{"compound": "the reaction SiHI3* → SiHI2* + I* on Si-terminated NbSi2(10-12)", "method": "harmonic transition-state theory on optB88-vdW//rev-vdW-DF2", "remark": "the same calculation in rev-vdW-DF2 missed its lab check on barriers; the barrier may be too low, as DFT didn't follow the whole path", "log10 of the reverse rate coefficient in s⁻¹ per surface site at 300 °C, for unit coverages of the reacting species": 6.1, "log10 γ at 300 °C, γ = reaction probability per gas-surface collision": 0.0}
{"compound": "the reaction SiBr2Cl2* → SiBr2Cl* + Cl* on Si-terminated hexagonal MoSi2(10-11)", "method": "harmonic transition-state theory on rev-vdW-DF2", "remark": "this method missed its lab check on barriers; the surface itself rearranges", "log10 of the reverse rate coefficient in s⁻¹ per surface site at 300 °C, for unit coverages of the reacting species": -1.7}
{"compound": "SiH4* → SiH3* + H* on Mo(321)", "method": "harmonic transition-state theory on RPBE//rev-vdW-DF2", "remark": "the path may rise further; it probably has a faster way to split; only an estimate, as no saddle converged; a reactant or product has no intact minimum", "log10 of the reverse rate coefficient in s⁻¹ per surface site at 300 °C, for unit coverages of the reacting species": 3.8}
{"compound": "reaction Ru(cymene)(tmm)* → Ru(cymene)* + tmm* on Ru(0001)", "system": "cymene: p-cymene, tmm: trimethylenemethane", "method": "harmonic transition-state theory on RPBE//rev-vdW-DF2", "remark": "the path may rise further; only an estimate, as no saddle converged", "log10 of the reverse rate coefficient in s⁻¹ per surface site at 300 °C, for unit coverages of the reacting species": -23.7, "log10 γ at 300 °C, γ = reaction probability per gas-surface collision": -22.4}
{"compound": "SiI3OC(CH3)(CHC(CH3)(O))(ads) → SiI2OC(CH3)(CHC(CH3)(O))(ads) + I(ads) on NiSi2(111) (Si-terminated)", "method": "harmonic transition-state theory on RPBE//rev-vdW-DF2", "log10 of the reverse rate coefficient in s⁻¹ per surface site at 300 °C, for unit coverages of the reacting species": -0.9, "log10 γ at 300 °C, γ = reaction probability per gas-surface collision": -10.8}
{"compound": "the reaction CoCl2* → CoCl* + Cl* on Al/Co-terminated CoAl(110)", "method": "harmonic transition-state theory on RPBE//rev-vdW-DF2", "remark": "the program warned about an electronic state; it probably has a faster way to split; no saddle was found on the path", "log10 of the reverse rate coefficient in s⁻¹ per surface site at 300 °C, for unit coverages of the reacting species": 5.6}
{"compound": "the reaction N(CH3)3* → CH3N(CH2)CH3* + H* on Al-terminated Al3Ta(110)", "method": "harmonic transition-state theory on optB88-vdW//rev-vdW-DF2", "remark": "the same calculation in rev-vdW-DF2 missed its lab check on barriers; a lower minimum than the products' lies just after the saddle", "log10 of the reverse rate coefficient in s⁻¹ per surface site at 300 °C, for unit coverages of the reacting species": 2.0}
{"compound": "SiBrI* → SiI* + Br* on the Si/Ti-terminated C54-TiSi2(131) surface (lattice parameters a < b < c)", "method": "harmonic transition-state theory on r2SCAN+rVV10//rev-vdW-DF2", "remark": "the same calculation in rev-vdW-DF2 missed its lab check on barriers; the surface itself rearranges; a lower minimum than the products' lies just after the saddle; the barrier may be far too high, as the path may not begin at the reactant's lowest pose; the saddle is mainly another motion than the bond's breaking", "log10 of the reverse rate coefficient in s⁻¹ per surface site at 300 °C, for unit coverages of the reacting species": 4.7}
{"compound": "surface step Al(C2H5)3* + CuCl* → Al(C2H5)3Cl* + Cu* on the aluminum-terminated (001) face of θ-CuAl2", "method": "harmonic transition-state theory on rev-vdW-DF2", "remark": "this method missed its lab check on barriers; the surface itself rearranges; further bonds break past the saddle", "log10 of the reverse rate coefficient in s⁻¹ per surface site at 300 °C, for unit coverages of the reacting species": 8.3}
{"compound": "loss of one H atom from adsorbed TiHBr3 to the surface, forming TiBr3* and H*, on Al-terminated Al3Ti(110)", "method": "harmonic transition-state theory on optB88-vdW//rev-vdW-DF2", "remark": "the same calculation in rev-vdW-DF2 missed its lab check on barriers; the program warned about an electronic state", "log10 of the reverse rate coefficient in s⁻¹ per surface site at 300 °C, for unit coverages of the reacting species": 10.2}
{"compound": "the reaction BH2OC(CH3)(CHC(CH3)(O))* → BHOC(CH3)(CHC(CH3)(O))* + H* on Rh(211)", "method": "harmonic transition-state theory on optB88-vdW//rev-vdW-DF2", "remark": "the same calculation in rev-vdW-DF2 missed its lab check on barriers; a bond is so stretched that an adsorbate may be little more than its pieces", "log10 of the reverse rate coefficient in s⁻¹ per surface site at 300 °C, for unit coverages of the reacting species": 8.3}
{"compound": "surface reaction WBr5* + SiI3* ⟶ WBr4* + SiBrI3* on the Si-terminated tetragonal WSi2(112) slab", "method": "harmonic transition-state theory on RPBE//rev-vdW-DF2", "remark": "the surface itself rearranges; an adsorbate has partly split; only an estimate, as no saddle converged", "log10 of the reverse rate coefficient in s⁻¹ per surface site at 300 °C, for unit coverages of the reacting species": -0.5}
{"compound": "reaction SiC* → C* + Si* on Si-terminated CoSi2(111)", "method": "harmonic transition-state theory on rev-vdW-DF2", "remark": "this method missed its lab check on barriers; the surface itself rearranges", "log10 of the reverse rate coefficient in s⁻¹ per surface site at 300 °C, for unit coverages of the reacting species": 7.7}
{"compound": "reaction (Cp)* → CHCHCHCHCH* on Ni/Si-terminated NiSi(010) (axes b < a < c)", "method": "harmonic transition-state theory on r2SCAN+rVV10//rev-vdW-DF2", "remark": "the same calculation in rev-vdW-DF2 missed its lab check on barriers; the surface itself rearranges; the barrier may be too low, as DFT didn't follow the whole path", "decadic logarithm of the backward rate coefficient in s⁻¹ at 300 °C": 5.7}
{"compound": "decomposition of surface-bound RuO2 to RuO* and O* on Ru/Si-terminated CsCl-type RuSi (110)", "method": "harmonic transition-state theory on optB88-vdW//rev-vdW-DF2", "remark": "the same calculation in rev-vdW-DF2 missed its lab check on barriers; the barrier may be too low, as DFT didn't follow the whole path; the barrier may be far too high, as the path may not begin at the reactant's lowest pose", "log10 of the reverse rate coefficient in s⁻¹ per surface site at 300 °C, for unit coverages of the reacting species": 5.6, "log10 γ at 300 °C, γ = reaction probability per gas-surface collision": 0.0}
{"compound": "reaction TaH3(cyclo[CCHCHCHCH])(Cp)* → TaH3(Cp)* + cyclo[CCHCHCHCH]* on Si-terminated TaSi2(10-12)", "method": "harmonic transition-state theory on optB88-vdW//rev-vdW-DF2", "remark": "the same calculation in rev-vdW-DF2 missed its lab check on barriers; the surface itself rearranges; the barrier may be too low, as DFT didn't follow the whole path", "log10 of the reverse rate coefficient in s⁻¹ per surface site at 300 °C, for unit coverages of the reacting species": 1.5}
{"compound": "surface reaction Ru(C2H5)Cl3* + H* → RuCl3* + C2H6* on the Al-terminated RuAl(100) surface", "method": "harmonic transition-state theory on optB88-vdW//rev-vdW-DF2", "remark": "the same calculation in rev-vdW-DF2 missed its lab check on barriers; a bond is so stretched that an adsorbate may be little more than its pieces", "log10 of the reverse rate coefficient in s⁻¹ per surface site at 300 °C, for unit coverages of the reacting species": 8.2}
{"compound": "H transfer from adsorbed Hacac to the Ir(111) surface to form adsorbed acetylacetonate", "system": "Hacac: acetylacetone (enol), acac: acetylacetonate", "method": "harmonic transition-state theory on RPBE//rev-vdW-DF2", "log10 of the reverse rate coefficient in s⁻¹ per surface site at 300 °C, for unit coverages of the reacting species": 7.2, "log10 γ at 300 °C, γ = reaction probability per gas-surface collision": -12.7}
{"compound": "SiIOC(CH3)(CHC(CH3)(O))* → SiOC(CH3)(CHC(CH3)(O))* + I* on Co/Si-terminated CoSi(100)", "method": "harmonic transition-state theory on r2SCAN+rVV10//rev-vdW-DF2", "remark": "the same calculation in rev-vdW-DF2 missed its lab check on barriers; the slab's lower magnetic state isn't used", "log10 of the reverse rate coefficient in s⁻¹ per surface site at 300 °C, for unit coverages of the reacting species": 8.6}
{"compound": "AlH3(N(CH3)3)* → AlH3* + N(CH3)3* on Al/Ir-terminated IrAl(110)", "method": "harmonic transition-state theory on r2SCAN+rVV10//rev-vdW-DF2", "remark": "the same calculation in rev-vdW-DF2 missed its lab check on barriers; a bond is so stretched that an adsorbate may be little more than its pieces; it probably has a faster way to split", "log10 of the reverse rate coefficient in s⁻¹ per surface site at 300 °C, for unit coverages of the reacting species": 7.4}
{"compound": "SiI(CH3)3* → Si(CH3)3* + I* on Cu(111)", "method": "harmonic transition-state theory on RPBE//rev-vdW-DF2", "log10 of the reverse rate coefficient in s⁻¹ per surface site at 300 °C, for unit coverages of the reacting species": 1.6, "log10 γ at 300 °C, γ = reaction probability per gas-surface collision": -15.1}
{"compound": "Al(CH3)3* + ScCl3* -> Al(CH3)3Cl* + ScCl2* on Al/Sc-terminated Al3Sc (111)", "method": "harmonic transition-state theory on rev-vdW-DF2", "remark": "this method missed its lab check on barriers; an adsorbate has partly split; a lower minimum than the products' lies just after the saddle; only an estimate, as no saddle converged", "log10 of the reverse rate coefficient in s⁻¹ per surface site at 300 °C, for unit coverages of the reacting species": 10.4}
{"compound": "Mo(NH2)F3* → Mo(HF)(NH)F2* on the Mo/N-terminated β-Mo2N(001) surface", "method": "harmonic transition-state theory on r2SCAN+rVV10//rev-vdW-DF2", "remark": "the same calculation in rev-vdW-DF2 missed its lab check on barriers; only an estimate, as no saddle converged", "decadic logarithm of the backward rate coefficient in s⁻¹ at 300 °C": 12.7}